First-principles data

compound & symmetry & case & theory & remark & net magnetization [μ_B/atom] \\
\hline
Fe$_{4}$Ge & - & (110) slab, t ≈ 9 Å, outermost Fe atoms replaced with Os & HSEsol & - & 1.76 \\
cubic Ra$_{2}$LaOsO$_{6}$ & Fm-3m & (1 1 0)-oriented surface, 12.2 Å thick layer & r²SCAN & not the ground state & 0.30 \\
monoclinic CoCr$_{2}$Se$_{4}$ & C2/m & - & HISS & - & 1.00 \\
VMnRuCo & F-43m & (110) surface, 6.2 Å film & PBEsol & doubtful & 0.92 \\
tetragonal YCo$_{2}$P$_{2}$ & P4/nmm & (1 0 0)-oriented surface, 3.9 Å thick layer & PBEsol+SOC & doubtful & 0.15 \\
Fe4Co4PtNi & Amm2 & (010) surface, 7.2 Å film & BLYP & - & 1.87 \\
La3CoGa3Ge2 & P-62m & (10-10) surface, 12.4 Å film & HSE06 & - & 0.13 \\
tetragonal BaFe$_{2}$Si$_{2}$ & I4/mmm & (1 0 1)-oriented surface, 7.6 Å thick layer & HSE06 & - & 1.13 \\
LiSr2RuO6 & I4/m & (100) surface, 8.2 Å film & PBEsol & - & 0.09 \\
monoclinic CoPt$_{3}$Ni$_{2}$ & C2/m & (1 0 0)-oriented surface, 12.9 Å thick layer & r²SCAN & - & 0.84 \\
tetragonal ScFeSi & I4/mmm & (1 0 0)-oriented surface, 3.8 Å thick layer & r²SCAN & - & 0.87 \\
rhombohedral PdCoNiRhO$_{6}$ & R3 & - & PBEsol & - & 0.19 \\